DFT results

formula & system & functional & remark & result \\
\hline
largely disordered BeMo on amorphous HfO2 with 4.5 O/nm² between them & - & r2SCAN with HSE06 band edges & a learned potential made the glass; doubtful & Schottky barrier to the valence band 3.926 eV \\
GaSb(110) (F-43m)/Mg2V2O7(001) (P-1) & - & r2SCAN+rVV10 & - & work of interfacial separation 0.20 J/m2; shortest interfacial contact distance 1.98 Å; interface dipole barrier 0.01 eV \\
Sc(0001)/bixbyite-type In2O3(110) interface & - & r2SCAN+rVV10 with HSE06 band edges & the interface didn't stay intact & Schottky barrier to the conduction band -0.65 eV \\
Co(100) (Fm-3m)/BaO(100) (Fm-3m) & - & r2SCAN+rVV10 & - & shortest interfacial contact distance 2.05 Å; interface dipole barrier 2.86 eV \\
interface of CaZrO3 with KTaxNb1−xO3 (x = 0.75), pseudomorphic on CaZrO3(001) & - & a dielectric-dependent hybrid + SOC & this method failed a lab check: barrier for electrons & conduction band offset of KTa0.75Nb0.25O3 with respect to CaZrO3 -2.333 eV \\
N in place of Si at the interface of NiSi2(110) on Si(110) & 1.59×10¹⁴ per cm² & r2SCAN & another sort of site lies lower; a lone dopant may differ; an idealized interface; this method failed its lab check & energy of segregation from the silicon interior to the interface -1.17 eV; segregation energy from bulk NiSi2 -1.55 eV; partition energy ΔE_part (NiSi2 − Si) 0.38 eV; Δφ_Bn, doped minus clean interface 0.19 eV \\
interface of Ge1−xSnx (x = 0.09375) with Si1−xGex (x = 0.5), pseudomorphic on Ge(001) & - & HSE06 + SOC & - & conduction band offset of Si0.5Ge0.5 with respect to Ge0.90625Sn0.09375 -0.282 eV; valence band offset of Ge0.90625Sn0.09375 with respect to Si0.5Ge0.5 0.490 eV; calculated E_g(Ge0.90625Sn0.09375) 0.459 eV; calculated E_g(Si0.5Ge0.5) 0.668 eV \\
Nb3Te/Si(001) interface & - & r2SCAN & - & specific interfacial energy 0.60 J/m2 \\